Calculated properties

Task: estimate the a search for hops corrected in HSE06 (with a learned potential, which alone relaxed some or all structures) result for ZrMgCl<sub>6</sub> (#163).
Answer: HSE06 hybrid-functional diffusion barrier of magnesium vacancies along the easiest route 0.88 eV